Within r2SCAN, K3LiCr2O8 (space group P-3m1, #164) is found to have a magnetization M of 0.00 μB per atom.
Within r2SCAN, MoGeSi (space group P4/nmm, #129) is found to have a magnetization M of 0.00 μB per atom.
Within r²SCAN+rVV10, wurtz-stannite AgCd2GaSe4 (space group Pmn2_1, #31) is found to have a magnetization M of 0.00 μB per atom.
K2ZnTe2 (space group Imm2, #44) was studied in r2SCAN, where its magnetization M equals 0.00 μB per atom.
LaRu3Ge2 (space group P6/mmm, #191) was studied in r2SCAN, where its magnetization M equals 0.00 μB per atom.
Sr2MnOsO6 (space group P4/m, #83) was studied in r2SCAN (remark: the magnetic order is undecided), where its magnetization M equals 0.20 μB per atom.
Within r²SCAN+U, GdScWO6 (space group P2/c, #13) is found to have a magnetization M of 0.00 μB per atom.
Zr2SBr2 (space group R-3m, #166) was studied in r²SCAN+D3, where its magnetization M equals 0.00 μB per atom.
CeNiSi (space group I4_1md, #109) was studied in r2SCAN, where its magnetization M equals 0.20 μB per atom.
RbHg3 (space group P6_3/mmc, #194) was studied in r2SCAN, where its magnetization M equals 0.00 μB per atom.
RhPdGa (space group Pnma, #62) was studied in r2SCAN, where its magnetization M equals 0.00 μB per atom.
RbH2SI (space group Pmma) was studied in rev-vdW-DF2, where its magnetization M equals 0.00 μB per atom.
Within r²SCAN+D3, Cd2SI2 (space group P3m1, #156) is found to have a magnetization M of 0.00 μB per atom.
ErPtAl (space group P-62m) was studied in PBE (remark: 4f moments left out), where its magnetization M equals 0.00 μB per atom.
Within r2SCAN, SrZn2As2 (space group P6_3/mmc, #194) is found to have a magnetization M of 0.00 μB per atom.
Within PBE, NbRe (space group Pm-3m, #221) is found to have a magnetization M of 0.00 μB per atom.
Within r2SCAN, LiCr2BO8 (space group P-4) is found to have a magnetization M of 0.00 μB per atom.
Within r2SCAN, YPtSi (space group P63/mmc) is found to have a magnetization M of 0.00 μB per atom.
RbGd2F7 (space group Cmmm, #65) was studied in PBE, where its magnetization M equals 0.00 μB per atom.
NaPbBiTe3 (space group Cm) was studied in r²SCAN+rVV10, where its magnetization M equals 0.00 μB per atom.
KVCl3 (space group Pnma, #62) was studied in r²SCAN+U+rVV10, where its magnetization M equals 0.00 μB per atom.
AgSbSe2 (space group R-3m, #166) was studied in HSEsol, where its magnetization M equals 0.00 μB per atom.
Within r²SCAN+U, AgTiF6 (space group P-1, #2) is found to have a magnetization M of 0.00 μB per atom.
Within r²SCANh, Lu3Ta2O9(OH) (space group P21/c) is found to have a magnetization M of 0.00 μB per atom.
Within r²SCAN+rVV10, BaMg4SiAs2 (space group P63/mmc) is found to have a magnetization M of 0.00 μB per atom.
Within PBE, Cs4MgSb2 (space group R-3m) is found to have a magnetization M of 0.00 μB per atom.
Within PBE, BaNiSn3 (space group I4mm, #107) is found to have a magnetization M of 0.00 μB per atom.
MnFe2Au (space group Fm-3m) was studied in r2SCAN, where its magnetization M equals 0.00 μB per atom.
Within r²SCAN+rVV10, Cu2IO6 (space group C2/c, #15) is found to have a magnetization M of 0.11 μB per atom.
HgPt2Se3 (space group R-3m, #166) was studied in r²SCAN+rVV10, where its magnetization M equals 0.00 μB per atom.
Within r²SCAN+U, LiNi2FeO4 (space group P2/m, #10) is found to have a magnetization M of 0.62 μB per atom.
SrAgSF (space group P4/nmm) was studied in HSEsol, where its magnetization M equals 0.00 μB per atom.